First-principles data

We ran r2SCAN+rVV10 on the reaction (O)2Zr(NEtMe)2* + H2O → (O)2Zr(NEtMe)(OH)* + HNEtMe (co-reactant's ligand exchange; following O-H* + Zr(NEtMe)4 → O-Zr(NEtMe)3* + HNEtMe and then O-H* + O-Zr(NEtMe)3* → (O)2Zr(NEtMe)2* + HNEtMe; the grafted Zr is bonded to four O of the surface) on hydroxylated ZrO₂ (monoclinic) (-111), 4.5 bridging OH/nm^2 (surface supercell of 1.33 nm²) (remark: this method missed its lab check on barriers; the path ends above the lowest product, and the step's own rise may be far lower; the reference surface relaxed to a lower form) and found that its overall energy barrier including desorption (largest rise from any state to a later one) is 2.19 eV.
We ran PBE0-D3(BJ)/SMD//B3LYP-D4 on the aqueous cleavage of the Si-Si bond of SiH3-SiH3 (a cluster model of silicon) by F⁻ (6 further explicit waters, etchant at 1 mol/L, associative path) (remark: this method missed its lab check; in ωB97M-V/SMD it lies below a neighboring minimum, so is no barrier from that side) and found that its relative Gibbs energy of TS4 (hydrogen transfer, 25 °C, separated reactants taken as zero) is 81.6 kJ mol⁻¹.
We ran rev-vdW-DF2//r2SCAN+rVV10 on the reaction N-H* + B(OMe)3 → N-B(OMe)2* + MeOH (first ligand exchange) on β-Si3N4(0001) with 6.0 NH2 and 6.0 NH per nm² (1.50 nm² cell) (remark: not checked against measurements) and found that its energy of adsorption of the unreacted species (exothermic taken as negative) is -0.51 eV, its net energy change from isolated reactants to isolated products is 0.04 eV, its net energy change for adsorption plus surface reaction, starting from separated reactants and excluding product desorption is -0.21 eV and its volatile by-product desorption energy is 0.24 eV.
When an O atom (bonded to 2 In and 1 Ga; 3.01 Å from the defect) at an O vacancy (charge +2; the missing O was bonded to 3 Ga; nearest metals Ga at 1.9 Å, Ga at 2.1 Å, Ga at 2.4 Å, Ga at 3.1 Å and In at 3.3 Å) in amorphous In-Ga oxide (In:Ga = 1:2) is calculated with DFT-r2SCAN (remark: not checked against measurements; a learned potential made the glass; without the cell's charged background, about 0.2 eV higher per unit of positive charge; with the core hole its sign may differ), the O 1s binding energy shift in the initial-state approximation, relative to the O mean in the pristine film is -0.11 eV and the initial-state O 1s core-level binding energy shift relative to the same atom in the defect-free structure is 0.09 eV.
When Ga-site Cd (CdGa) in monoclinic gallium oxide (gallium site having 6 oxygen neighbours, mean distance 2.00 Å, excess of spin-up over spin-down worth 1 μB at charge 0 and 0 μB at charge -1) is calculated with r2SCAN + one-dimensional multiphonon theory with HSE06 coupling (remark: the host also self-traps holes; from an extrapolated curve; near or past the s-wave limit, so it only shows fast capture; such values missed their lab check badly, and real capture can be far faster), the hole capture cross section by direct multiphonon emission at 300 K for the defect in charge state -1 is 6.9e-13 cm².
When the reaction Ni(CH2CHCH2)Cp(g) + SiCl4(g) + 3 H2(g) → NiSi(s) + CpH(g) + CH3CHCH2(g) + 4 HCl(g) is calculated with RPBE//rev-vdW-DF2 (remark: this method missed its lab check, putting depositions too far uphill), the electronic contribution to the reaction energy is 0.72 eV, the ΔG_rxn (200 °C, each gas at 1 bar) is -0.11 eV, the ΔG_rxn (300 °C, each gas at 1 bar) is -0.31 eV and the ΔG_rxn (400 °C, each gas at 1 bar) is -0.51 eV.
When Be on C's site in 4H-SiC in P63mc (4H polytype, charge +3, spin 1/2, on the quasi-cubic site of C, about C1 symmetry, nucleus: C with 1 Be at 1.83 Å and 4 Si at 1.89 to 1.95 Å, 4.94 Å from the atom with the most spin) is calculated with DD-PBE0 on HSE06 geometries, the carbon-13 contact hyperfine coupling is 34.2 MHz, the dipolar part of the ¹³C hyperfine interaction, (A∥ − A_iso)/2 is 6.47 MHz and the Voronoi spin population of the atom is 0.067 electrons.
When a Si atom (bonded to 4 O at 1.57 to 1.64 Å; bonded to the added O; 0.3 Å into the amorphous SiO2 from the interface) at interstitial O (charge -2; 1.1 Å into the amorphous HfO2 from the interface) in a stack of a-HfO₂ on a-SiO₂ is calculated with r2SCAN ΔSCF on HSE06 geometries (remark: atoms' shifts narrowly missed their lab check; one small model of the interface; the frozen core made Si's shifts 12% too large in test molecules), the Si 2p core-level shift (CLS) referenced to the same atom in the defect-free cell is -1.49 eV.
We ran HSE06-D3(BJ)//r2SCAN+rVV10 on the reaction Ga* + Cl* + HI(g) → GaI* + HCl(g) at a top Ga atom (originally bonded to 3 N and 2 Cl) on Cl-covered GaN(0001) having three Cl atoms for each four uppermost Ga (cell area 1.05 nm²) (remark: not checked against measurements; the polar slab has an unscreened field) and found that its reaction energy of the ligand's uptake is -0.38 eV.
When gas-phase protolytic ligand exchange between HfI₄ and (CH₃)₂NNH₂ forming Hf(CH₃N(CH₃)NH)I3 and HI is calculated with ωB97M-V//ωB97X-D3(BJ) (remark: this method missed its lab check on transition metals' reaction enthalpies), the reaction enthalpy ΔHr (298 K) is -15.7 kJ mol⁻¹, the Gibbs free energy change for the reaction at 100 °C and 1 bar is -9.7 kJ mol⁻¹, the Gibbs free energy change for the reaction at 200 °C and 1 bar is -8.2 kJ mol⁻¹, the Gibbs free energy change for the reaction at 300 °C and 1 bar is -7.0 kJ mol⁻¹ and the Gibbs free energy change for the reaction at 400 °C and 1 bar is -6.0 kJ mol⁻¹.
We ran r2SCAN with HSE06 band edges on Hf-site Sr (SrHf) in tetragonal hafnium oxide (each chemical potential set to the energy per atom of the pure element) (remark: not checked against measurements) and found that its defect formation energy at mid-gap is 3.35 eV and its lowest-formation-energy charge state at midgap is -2 e.
We ran DFT-PBEsol on amorphous Ru72Al18O10 (melt-quenched) (remark: its elements have begun to separate, so it may depend on the cell's size; a learned potential made the glass) and found that its g(EF) is 0.82 states/(eV atom).
When one triplet O2 molecule in borosilicate glass with four B to 15 Si (modelled as Si30B8O72) (at one cell's bottleneck, in a ring of 8 Si and 8 O atoms, centred 1.98 Å from the nearest atom of the undisturbed glass, closest contact O to B 2.60 Å) is calculated with r2SCAN+rVV10 (remark: not checked against measurements; the glass is a bond-switching model; the search can miss sites where the gas takes an electron or reacts), the permeation energy barrier ΔE_perm (top of the easiest pathway through the glass, with the free gas as zero) is 0.40 eV, the percolation barrier for diffusion through the glass, measured from the deepest site is 0.70 eV and the change in the permeation barrier due to zero-point motion is 0.04 eV.
When the V_Ti–Br complex in titanium trialuminide (TiAl₃) in I4/mmm, no. 139 (3 Ti and 9 Al around Br, with one Al hop giving V_Al + Al_Ti) is calculated with PBEsol on rescaled r2SCAN geometries (remark: not checked against measurements), the interstitial Br–vacancy binding energy without zero-point correction (positive = attractive) is 3.71 eV and the energy released when the vacancy captures an interstitial Br atom (positive if exothermic, with r²SCAN zero-point correction) is 3.71 eV.
When Mo(CO)6 adsorbed on Mo/Si-terminated tetragonal MoSi2(110) is calculated with optB88-vdW//rev-vdW-DF2 (remark: the same calculation in rev-vdW-DF2 missed its lab check), the surface binding energy of the adsorbate, Eb (negative if bound) is -1.17 eV and the E_form using solid Mo and CH₄, H₂O and H₂ gases as references is 9.56 eV.
We ran LAK on r2SCAN geometries on an In atom (bonded to 6 O; 2.44 Å from the defect) at interstitial H (charge +1; as a hydroxyl; nearest metals Zn at 2.3 Å, In at 2.4 Å, In at 2.4 Å, In at 2.6 Å and In at 3.7 Å) in amorphous indium zinc oxide with an atomic In:Zn ratio of 5:1 (remark: such values missed their lab check, which had only other elements; a learned potential made the glass) and found that its ¹¹⁵In NQCC (C_Q) is 217 MHz.
When the etch step (*Si)(*SiH)SiI2 + I2(g) → (*Si)SiI3 + *SiHI (I2 breaking the Si-Si chain bond; once the site has reacted with 1 HI) on Si(110), with one H on each top Si atom (1.25 nm² cell) is calculated with r2SCAN+rVV10 (remark: its k-points omit Γ, so the gap may be too wide), the slab valence band maximum (VBM) including surface states, relative to vacuum, before reaction is -5.56 eV and the LUMO level of the slab before the etch step (E_vac = 0) is -3.80 eV.
We ran r2SCAN ΔSCF on r2SCAN+rVV10 geometries on a Ti atom (in C4H13N2OTi; bonded to O and 2 N, and to O of the surface) of the adsorbed product of the step O-Ti(NMe2)3* + OH → O-Ti(NMe2)2(OH)* + NMe2 (earlier: Ti(NMe2)4 binds at O-H and loses NMe2 as HNMe2) on hydroxyl-covered anatase TiO₂(001) with a terminal OH density of 4.7 × 10¹⁴ cm⁻² (coverage 0.78 × 10¹⁴ cm⁻²) (remark: its lab check passed, but had no case like this; the real surface's full reconstruction is left out; the product may have lower forms; less sure for a transition metal in a compound) and found that its ΔBE(Ti 2p3/2) vs. the substrate peak is -2.04 eV, its initial-state contribution to the Ti 2p3/2 core-level shift relative to the substrate peak is -2.49 eV and its final-state relaxation term in BE(Ti 2p3/2) − BE(substrate Ti 2p3/2) is 0.45 eV.
When O on Se's site next to P on Se's site in 2H-WSe2 in P63/mmc (2H polytype, at the measured lattice, charge -1, C3v symmetry, local vibrational mode: the 2nd highest of 5, 2-fold degenerate) is calculated with RPBE, the harmonic vibrational frequency is 460 1/cm.
When an In atom (bonded to 6 O; 3.91 Å from the defect) at an O vacancy holding one H (charge -1; as H on metal; the missing O was bonded to 1 In and 3 Zn; nearest metals Zn at 1.9 Å, Zn at 2.1 Å, In at 2.3 Å, Zn at 2.4 Å and Zn at 2.8 Å) in amorphous In-Zn oxide (In:Zn = 1:2) is calculated with DFT-r2SCAN (remark: such values missed their lab check, which had only other elements; a learned potential made the glass; it may ionize in a larger cell; metals trap two of the electrons, and in HSE06 such forms are almost never as stable as charge +1), the ¹¹⁵In NQCC (C_Q) is -206 MHz and the asymmetry ηQ of the quadrupole coupling tensor is 0.73.
We ran HSE06 on r2SCAN geometries on an In atom (bonded to 6 O; 3.73 Å from the defect) at an O vacancy holding one H (charge -1; as H on metal; the missing O was bonded to 1 In, 1 Ga and 1 Zn; nearest metals Ga at 1.5 Å, Zn at 1.9 Å, In at 2.0 Å, Zn at 3.4 Å and Zn at 3.7 Å) in amorphous oxide with a metal composition of In:Ga:Zn = 2:1:2 (remark: such values missed their lab check, which had only other elements; a learned potential made the glass; it may ionize in a larger cell; metals trap two of the electrons, and in HSE06 such forms are almost never as stable as charge +1) and found that its ¹¹⁵In NQCC (C_Q) is 188 MHz.
We ran DFT (LDA) on lithium and boron co-doped zinc blende ZnO, 25 at.% Li and 25 at.% B on the cation sublattice (cell and ions relaxed to zero stress, single Zn₂₄Li₁₂B₁₂O₄₈ SQS cell) (remark: not checked against measurements) and found that its a-axis lattice parameter is 4.249 angstrom.
When an O atom (bonded to C; one of 2 alike) of intact adsorbed Mo(CO)6 on bare AlN(10-10) (coverage 1.08 per nm²) is calculated with r2SCAN+rVV10 (remark: a bond of the surface opens), the length of the O–C bond is 1.14 angstrom and the height above the topmost non-hydrogen atom of the adsorbate-free surface is 5.3 angstrom.
When the band of the Si-H stretch of SiH bonded to two Ge and Si (one mode per cell) at the reacting site after the step Si-H* + Hf(NMe2)4 → Si-Hf(NMe2)3* + HNMe2 on dimerized 2×1 (100) surface of Si₀.₅Ge₀.₅ with one hydrogen atom chemisorbed on each dimer atom (simulation cell of 1.2 nm²) is calculated with r2SCAN+rVV10 (remark: not checked against measurements; one random arrangement of the alloy; the product may have lower forms), the IIR per cell (E ⊥ surface) is 19 km/mol.